Q: What does r²SCAN shifted to the HSE06 gap give for monoclinic Li₄SnIrO₆ (space group C2)?
A: The coefficient of direct absorption for 589 nm light is 29 per μm.

Task: estimate the r²SCAN+rVV10 result for BaSrAs (space group F-43m).
Answer: net magnetization 0.00 μB/atom

Task: estimate the r2SCAN meta-GGA result for rhombohedral Sc₄IrZn₂Ga (space group R3̄m).
Answer: electric field gradient Vzz at Ir 4.08 ×10²¹ V/m², Ir quadrupolar asymmetry parameter ηQ 0.00, magnitude of CQ(Ir) 80.6 MHz and Ir NQR frequency ν_NQR (highest line) 40.3 MHz

Task: estimate the r2SCAN meta-GGA result for monoclinic Na₂UPuN₄ (space group P2/m).
Answer: NV (300 K) 1.3e+20 per cm³, splitting between the top valence band and the next same-spin band 0.00 eV and energy separation between the spin-up and spin-down valence-band maxima 0.71 eV

Task: estimate the r²SCAN + SOC result for tetragonal CrNi₁₅Zn₄ (space group P4/mmm).
Answer: magnetocrystalline anisotropy constant 0.0004 MJ/m³ and magneto-crystalline anisotropy energy E_MCA 0.00 meV per magnetic atom

Q: What does r²SCAN+rVV10 shifted to the HSE06 gap give for monoclinic C₆H₆N₂OS₂ (space group P2₁)?
A: The E_onset (direct absorption, α = 10/μm) is 3.55 eV.

Q: What does r2SCAN meta-GGA give for trigonal BaSrAu₂In₂ (space group P3̄m1)?
A: The magnitude of CQ(Au) is 386 MHz and the Au NQR frequency ν_NQR (highest line) is 193 MHz.

Q: What does r2SCAN meta-GGA give for tetragonal Sr₂Zn₄GaSi₃ (space group P4̄m2)?
A: The universal anisotropy is 0.19.

Q: What does r²SCAN+rVV10 give for I41md NbAs(001) on R3m GeTe(11-20) (remark: this method failed a lab check: work of separation)?
A: The separation work is 1.01 J m⁻².

Q: What does r²SCAN+rVV10 shifted to the HSE06 gap give for C12H6N4 (space group P-1)?
A: The Abbe no. is 11.

Task: estimate the r²SCAN+rVV10 with HSE06 band edges result for Fm-3m HfN(100) on Pbca ZnSb(010) (remark: this method failed a lab check: a barrier's change between two metals on one substrate).
Answer: n-type SBH 0.65 eV and p-type SBH -0.07 eV

Task: estimate the r2SCAN meta-GGA result for orthorhombic Ce₂GeNbN₅ (space group Cmc2₁).
Answer: average Bader volume of Ce 16.3 Å3, average Bader volume of Ge 8.8 Å3, average Bader volume of Nb 10.5 Å3 and average Bader volume of N 12.9 Å3